DFT-r2SCAN predicts that the P–vacancy complex (P$_{Se}$–V$_{W}$) in 2H-tungsten diselenide (#194) (2H polytype, at the measured lattice, charge -1, Cs symmetry, atom: the defect's P, with 1 Se and 2 W as neighbours) (remark: the ground state's spin is unsure) has a highest single-atom vibrational wavenumber with all other atoms frozen of 372 cm^-1, a ν̃_E (intermediate-stiffness axis, all other atoms fixed) of 308 cm^-1 and a lowest principal Einstein frequency of the atom with the rest of the lattice held fixed of 180 cm^-1. r²SCAN with HSE06 band edges gives an Y atom occupying a Ga lattice site (Y$_{Ga}$) in luzonite Ga$_{0.75}$Al$_{0.25}$As (ordered alloy, at the chemical-potential limit that minimizes the defect formation energy, μ_Y = -2.73 eV and μ_Ga = 0 eV referenced to the elements) (remark: the defect may not keep this charge in a larger cell; not checked against measurements) a formation energy E$_f$ of the defect with charge +1 for a Fermi level at the top of the valence band of 2.81 eV and a formation energy E$_f$ of the defect with charge -1 for a Fermi level at the top of the valence band of 4.58 eV. binary-encounter-Bethe (BEB) theory on G0W0 levels//ωB97X-D3(BJ) gives gaseous GeF(dmamp) (name: (1-dimethylamino-2-methyl-2-propoxo)fluorogermanium) (remark: not checked against measurements) an E(σ$_{max}$) for electron-impact ionization of 78 eV. HISS predicts that an Al vacancy near the interface of Al2O3 on Al0.25Ga0.75N(0001) (0.8 Å into the Al0.25Ga0.75N from interface 1, the Ga face, (0001), of Al0.25Ga0.75N against Al2O3, at a site bonded to 3 N + 1 O) (remark: one site in one model; a broken-symmetry spin state; the same calculation in HSE06 missed its lab check) has an effective U for charge state -1 of 0.71 eV.